α-cristobalite SiO2(101) with 4.9 single silanols per nm², etch step (*NH)SiF3 + H2O(g) → *NH2 + SiF3(OH)(g) (H2O breaking the last Si-N back bond), 1.63 nm² cell
functional: HSE06-D3(BJ)//r2SCAN+rVV10 with a ωB97M-V cluster correction
remark: not checked against measurements; the reference surface relaxed to a lower form
adsorption energy before reaction (negative if bound): -0.67 eV
reaction energy (from the separated reactants to the separated products): 0.03 eV
reaction energy (from the separated reactants to the adsorbed products, before desorption): -0.92 eV

H-covered Ge(111), reaction SnCl2(g) + H* → SnHCl2* (insertion in a surface bond) at a surface Ge atom, 1.25 nm² cell
functional: HSE06-D3(BJ)//r2SCAN+rVV10 with a CCSD(T) cluster correction
remark: not checked against measurements
adsorption energy before reaction (negative if bound): -0.59 eV
reaction energy (from the separated reactants to the product): -0.73 eV